Computed values

With r²SCAN, we obtain for Al4Rh3Cu (Im-3m) (remark: doubtful: the cell and its end members may not have kept one structure) an energy of mixing from RhAl and CuAl in the Pm-3m structure of 5.406 meV/atom.